| Compound | Space group | Case | Theory | Result |
|---|---|---|---|---|
| FePTe | P21/c | (001) surface, 5.5 Å film | PBEsol | workfunction 4.45 eV |
| RbIF | - | film, in (101) orientation,, ≈8-Å-thick layer, indices in the ordered crystal's lattice basis | r2SCAN | calculated Eg^dir 1.940 eV |